{"formula": "ordered MgSe0.75S0.25", "sg": "Pm-3m", "case": "under +2.4% shear between [001] and [110]", "xc": "SevenNet-l3i5+D3(BJ) (machine-learned potential)", "energy relative to the unstrained structure [meV per atom]": 1.423, "tangential stress [GPa]": 0.985}
{"formula": "ordered W0.5Mo0.5S2", "sg": "P-6m2", "case": "(0001) plane strained biaxially by +1%", "xc": "MACE-MPA-0+D3(BJ) (machine-learned potential)", "energy relative to the unstrained structure [meV per atom]": 3.683, "mean in-plane normal stress in the tension-positive convention [GPa]": 3.223}
{"formula": "ordered Ba0.5Sr0.5TiO3", "sg": "I4mm", "case": "(100) plane strained biaxially by +2%", "xc": "PET-OMat-S (machine-learned potential)", "energy relative to the unstrained structure [meV per atom]": 7.074, "mean in-plane normal stress in the tension-positive convention [GPa]": 4.213}
{"formula": "Sc2Ga2Al3N7", "sg": "Cm", "case": "-1.2% biaxial strain in the (001) plane", "xc": "PET-OMAD-S+D3(BJ) (machine-learned potential)", "energy relative to the unstrained structure [meV per atom]": 4.369, "mean in-plane normal stress in the tension-positive convention [GPa]": -6.426}